According to PBEsol, cubic TiIr3 [#221] (on the lattice of TiNi3) has an electron-phonon resistivity at 300 K of 4.2 uOhm cm.
According to PBEsol, orthorhombic IrGa2 [#71] (on the lattice of IrAl2) has an electron-phonon resistivity at 300 K of 26.8 uOhm cm.
According to PBEsol, hexagonal CaPdAs [#187] has an electron-phonon resistivity at 300 K of 21.1 uOhm cm.
At the PBEsol level, tetragonal WCuAl4 [#123] shows an electron-phonon resistivity at 300 K of 22.3 uOhm cm.